Computed values

1. reaction Zr(N(CH3)2)(Cp)* → Zr(N(CH3)2)* + (Cp)* on Al-terminated D023-ZrAl3(110): rev-vdW-DF2 (remark: this method puts whole depositions too far uphill) reaction energy with each species adsorbed separately 1.66 eV
2. reaction Mo((CH3)3CN)2(N(CH3)2)2* → Mo(CH3C(CH2)(CH3)N)((CH3)3CN)(N(CH3)2)2* + H* on Mo/Si-terminated tetragonal MoSi2(110): RPBE//rev-vdW-DF2 (remark: this method puts whole depositions too far uphill) reaction energy with each species adsorbed separately 0.33 eV
3. dimerized Si0.5Ge0.5(100)-(2×1) with all dimer atoms singly capped by hydrogen, etch step (*Si)2SiH2 → the surface without it + SiH2(g) (SiH2 leaving; once the site has reacted with 1 H2), reacting Si initially bonded to two H (1.49, 1.49 Å) and two Si (2.35, 2.35 Å), breaking the 2.35 Å bond, cell area 1.22 nm²: r2SCAN+rVV10 (remark: this method missed its lab check on desorption; one random arrangement of the alloy) reaction energy to separated products 4.93 eV
4. amorphous GaF3 model, ligand transfer F* + Hacac → acac* + HF, which hands acac to a top Ga atom (originally bonded to 5 F), lateral cell area of 1.39 nm²: ωB97M-V//r2SCAN+rVV10 (remark: not checked against measurements; one site of one small amorphous model; other bonds change too; the product has a lower form) overall reaction energy, separated reactants to separated products -0.01 eV, desorption energy of the gaseous reaction product 1.09 eV
5. WO2* dissociation to WO* + O* over Si-precovered, Si-terminated tetragonal WSi2(112) (16.9 adatoms/nm²), simulation cell of 1.24 nm² in the surface plane: optB88-vdW//rev-vdW-DF2 (remark: this method puts whole depositions too far uphill; the surface itself rearranges; an adsorbed state may be short-lived; the layer rearranges into a lower form than its reference; the layer has a lower arrangement that the search missed) reaction energy with each species adsorbed separately -1.06 eV
6. the reaction SiCl2* → SiCl* + Cl* on Si-terminated HfSi(210) (axes b < c < a): r2SCAN+rVV10//rev-vdW-DF2 (remark: not checked against measurements) reaction energy with each species adsorbed separately -0.30 eV
7. decomposition of SiH4* to SiH3* + H* over Ni/Si-terminated NiSi(111) in the presence of preadsorbed atomic chlorine (6.9 atoms/nm²), simulation cell of 1.16 nm² in the surface plane: r2SCAN+rVV10//rev-vdW-DF2 (remark: not checked against measurements; the layer rearranges into a higher form than its reference, and a lower one may exist) reaction energy with each species adsorbed separately -0.32 eV
8. surface step RuO3(OH)* + H* → RuO3* + H2O* on the Al/Ru-terminated (110) face of RuAl: optB88-vdW//rev-vdW-DF2 (remark: this method puts whole depositions too far uphill) reaction energy with each species adsorbed separately 0.82 eV